Q: What does r2SCAN+rVV10 give for an M-phase (P21/c) Hf0.5Zr0.5O2 (010) film with 6 layers of metal ions and vacuum on both sides (Hf/Zr/Hf/Zr plane sequence, 1 substitutional NH on O sites per side per 27 Å² cell) (remark: the same calculation in HSE06 missed its lab check; sensitive to the arrangement of H; the k-mesh can miss a band edge)?
A: The IP (bulk VBM, average of both sides) is 7.04 eV.

Q: What does r2SCAN+rVV10 give for an M-phase (P21/c) ZrO2 (111) film with 5 layers of metal ions and vacuum on both sides (1 O replaced by 2 F apiece on each surface per 49 Å² cell) (remark: the same calculation in HSE06 missed its lab check; the k-mesh can miss a band edge)?
A: The IP (bulk VBM, average of both sides) is 7.92 eV.